{"compound": "hydroxylated monoclinic HfO2(-111), with 2.3 terminal OH and 2.3 bridging OH per nm²", "system": "surface O atom (bonded to 3 Hf, and to Al of the adsorbate; 1.3 Å below the adsorbate-free surface's top heavy atom) beside intact adsorbed AlMe2(OiPr), coverage 0.76 per nm²", "method": "r2SCAN on r2SCAN+rVV10 geometries", "atoms-in-molecules (AIM) charge on O in the ground state [e]": -1.43, "QTAIM charge of O in the presence of the core hole, including the hole's charge [e]": -0.87}